Calculated properties

With r2SCAN+rVV10, we obtain for SnGe4Te5 (Immm) a colour CIELAB (L*) of 91, a colour CIELAB (a*) of 2, a colour CIELAB (b*) of -2 and a colour CIELAB (C*) of 3.
With r²SCAN, we obtain for Na3Fe2S4 (#62) a mean Bader basin volume (Na) of 9.8 Å³, a mean Bader basin volume (Fe) of 12.0 Å³ and a mean Bader basin volume (S) of 33.3 Å³.
With r2SCAN+rVV10, we obtain for C13H10O4 (#2) a volume of 9.3 Å³ per atom.
Calculations on Y2Rh5AgGe2 (P4/mbm) with r²SCAN yield a formation energy of -0.70 eV per atom.
With r2SCAN+U, we obtain for Cu3Co(PO4)4 (Pm) a computed least direct gap of 0.07 eV.
With r2SCAN+rVV10, we obtain for CH6Br3MnP (P1) a mean Bader basin volume (Mn) of 12.0 Å³, a mean Bader basin volume (C) of 13.5 Å³, a mean Bader basin volume (P) of 8.5 Å³, a mean Bader basin volume (H) of 7.7 Å³ and a mean Bader basin volume (Br) of 36.9 Å³.
With r²SCAN, we obtain for RbHfF5 (#64) a mean Bader basin volume (Rb) of 26.7 Å³, a mean Bader basin volume (Hf) of 9.1 Å³ and a mean Bader basin volume (F) of 13.7 Å³.
With r²SCAN, we obtain for Pd5Cu (#12) (remark: metallic, and in good metals electrons carry most of the heat) a bulk over shear modulus of 3.24, a longitudinal sound speed of 4.72 km/s, a transverse sound speed of 2.21 km/s, a mean sound speed of 2.49 km/s, a Debye temperature of 304 K and a minimum lattice thermal conductivity of 0.86 W/(m K).
Calculations on CaSc2Ga9 (#123) with r²SCAN yield a unscreened plasma energy of free electrons of 6.25 eV, a lowest plasmon of 14.20 eV, a plasmonic quality −ε1/ε2 at 633 nm of 0.55, a sunlight absorbed by an opaque piece of 27 %, a daylight through a 10 nm film of 12 % and a width of hyperbolic range of 0.00 eV.
Calculations on LaNiN (#131) with r²SCAN yield a plasma frequency of 1.80 eV, a rms Fermi velocity of 2.59 ×10⁵ m/s, a resistivity times mean free path of 44.0 ×10⁻¹⁶ Ω m², a lowest plasma frequency of 1.67 eV, a highest plasma frequency of 2.05 eV and a resistivity times mean free path along best axis of 37.9 ×10⁻¹⁶ Ω m².
With r²SCAN, we obtain for Ca3Pd2Cu7 (#166) a resistivity times mean free path along worst axis of 13.5 ×10⁻¹⁶ Ω m².
With r2SCAN+rVV10, we obtain for Ag2MgInTe4 (#82) a volume of 32.7 Å³ per atom.
Calculations on Mn3P4 (#12) with r²SCAN (remark: metallic, and in good metals electrons carry most of the heat) yield a bulk over shear modulus of 0.99, a longitudinal sound speed of 6.58 km/s, a transverse sound speed of 4.31 km/s, a mean sound speed of 4.72 km/s, a Debye temperature of 589 K and a minimum lattice thermal conductivity of 1.5 W/(m K).
With HSE, we obtain for Sr3AlAs3 (#64) a computed band gap of 1.58 eV.
With r²SCAN, we obtain for BaSr2In2 (#127) a states at the Fermi level per eV per atom of its element (Ba 5d) of 0.36, a states at the Fermi level per eV per atom of its element (Sr 4d) of 0.39, a states at the Fermi level per eV per atom of its element (In 5s) of 0.033 and a states at the Fermi level per eV per atom of its element (In 5p) of 0.73.
With r²SCAN, we obtain for Sr2Ni4GeSb3 (P-4m2) an interband ε2 (0.5 eV) of 62, an interband ε2 (0.75 eV) of 31, an interband ε2 (1 eV) of 27, an interband ε2 (1.25 eV) of 15, an interband ε2 (1.5 eV) of 12 and an interband ε2 (2 eV) of 9.0.
Calculations on ScIrSi2 (#62) with r²SCAN yield a bulk modulus of 161 GPa.
Calculations on BiGeTe3 (C2/m) with r2SCAN+rVV10 yield a mean Bader charge (Bi) of 0.76 e, a mean Bader charge (Ge) of 0.44 e and a mean Bader charge (Te) of -0.40 e.
Calculations on BaTeO4 (#60) with r²SCAN yield an electron density of states mass of 0.60 m_e, an effective density of conduction states at 300 K of 1.2e+19 per cm³, a distance to the next conduction band of 0.41 eV, a hole mass of 2.2 m_e, a hole density of states mass of 2.1 m_e and an effective density of valence states at 300 K of 7.4e+19 per cm³.
With r²SCAN, we obtain for Ca2MgS3 (#71) a hole mass (along b) of 0.65 m_e, a hole mass (along c) of 1.1 m_e and a hole mass (along a) of 1.2 m_e.
Calculations on C10H10F6N2PPd (#2) with r2SCAN+rVV10 yield a nearest neighbours (N–H) of 1.01 Å, a nearest neighbours (H–C) of 1.08 Å, a nearest neighbours (N–C) of 1.15 Å, a nearest neighbours (C–C) of 1.38 Å, a nearest neighbours (P–F) of 1.61 Å and a nearest neighbours (N–Pd) of 2.08 Å.
With r²SCAN, we obtain for LiCd3 (#194) an interband ε2 (0.5 eV) of 51, an interband ε2 (0.75 eV) of 32, an interband ε2 (1 eV) of 40, an interband ε2 (1.25 eV) of 39, an interband ε2 (1.5 eV) of 45 and an interband ε2 (2 eV) of 18.
Calculations on Tl4TeBr2 (#122) with r2SCAN+rVV10 yield a formation energy of -0.67 eV per atom.
Calculations on ordered LiTaIrGa0.5Al0.5 (#115) with r²SCAN yield an energy above hull of 0.0 meV/atom, a cohesive energy of 5.67 eV/atom, a density of 12.4 g/cm³ and a formation energy with spin-orbit coupling of -0.710 eV/atom.
Calculations on Sc8AsP3Te4 (R-3m) with r²SCAN yield a resistivity times mean free path along worst axis of 53.9 ×10⁻¹⁶ Ω m².
With r2SCAN+rVV10 shifted to the HSE06 gap, we obtain for Tl2HgSiSe4 (I-42m) a computed onset above band gap of 0.64 eV, an onset of direct absorption at 10 per μm of 2.27 eV, a direct absorption at 589 nm of 4.5 per μm and an efficiency of an ideal solar cell 0.5 μm thick by direct absorption of 15.2 %.
With r2SCAN+rVV10, we obtain for LaY2AcSe4 (#10) a computed band gap of 0.00 eV.
With r²SCAN, we obtain for SrYb(OH)2Br2 (#156) a field gradient Vzz (Sr) of 7.32 ×10²¹ V/m², a field gradient's asymmetry (Sr) of 0.00, a quadrupole coupling size (Sr) of 54.0 MHz and a highest NQR line (Sr) of 8.99 MHz.
With r²SCAN, we obtain for MgGaGe (#166) a colour CIELAB (L*) of 82, a colour CIELAB (a*) of -1, a colour CIELAB (b*) of -5 and a colour CIELAB (C*) of 5.
Calculations on AgIn2Ga (#123) with r²SCAN yield an elastic constant (C11) of 72.6 GPa, an elastic constant (C12) of 52.1 GPa, an elastic constant (C13) of 44.8 GPa, an elastic constant (C33) of 95.3 GPa, an elastic constant (C44) of 10.8 GPa and an elastic constant (C66) of 16.0 GPa.
With r2SCAN+rVV10, we obtain for Sr2SiSe2S2 (#11) a mean Bader basin volume (Sr) of 19.5 Å³, a mean Bader basin volume (Si) of 6.5 Å³, a mean Bader basin volume (Se) of 33.8 Å³ and a mean Bader basin volume (S) of 34.5 Å³.
Calculations on ordered W0.5Mo0.5 (#12) with r²SCAN yield an elastic constant (C11) of 508 GPa, an elastic constant (C12) of 183 GPa, an elastic constant (C13) of 199 GPa, an elastic constant (C22) of 525 GPa, an elastic constant (C23) of 180 GPa and an elastic constant (C33) of 511 GPa.